rVV10 predicts that Al2 Te5 in Cmc21, orthorhombic has a lowest q = 0 optical phonon frequency ν_opt (minus sign if imaginary) of 19.04 1/cm.